First-principles data

As measured, Cu2CdSnSe4 (I-42m) has a band gap of 0.89 eV (tetragonal). We ran MS-B86bl on stannite copper cadmium tin selenide (space group I4̄2m, tetragonal) and found that its calculated band gap is 0.00 eV.
When Rb₅ClI₄ (space group Immm, orthorhombic) is calculated with rev-vdW-DF2, the energy of formation is -1.83 eV per atom.